| Crystal | Space group | System | Method | Remark | Result |
|---|---|---|---|---|---|
| SnAsTe3 | No. 160 | two-dimensional (2D) nanosheet, 1 monolayer | HSE06 | - | vacuum work function 5.04 eV |
| VW2CN2 | No. 187 | - | PBEsol | - | enthalpy of formation -0.71 eV/atom |
| SrVZnF6 (strontium vanadium zinc fluoride) | No. 149 | (11-20) face, d_slab = 8.1 Å | r2SCAN | - | max. atomic spin moment ms 2.425 μB |
| beta-yttrium disilicate | - | Hf replacing Y, 1/6 substitution | r2SCAN | doubtful | energy of substitution 2.88 eV |
| Cu2Si (copper silicide) | No. 189 | neutral Cu vacancy (12-fold site), 27-atom simulation cell, Si-rich chemical potentials | OFR2 | doubtful: it includes the strain energy of another functional's geometry | energy of formation 0.22 eV |
| CdSnO2 (cadmium tin oxide) | No. 11 | (001) face, d_slab = 15.3 Å | r2SCAN | - | surface energy 0.67 J/m2 |
| SrNb2O6 | C2/m | - | PBEsol | - | bulk modulus B0 96 GPa |
| La5In3 intermetallic | No. 140 | - | PET-OMat-S (machine-learned potential) | - | enthalpy of formation -0.43 eV/atom |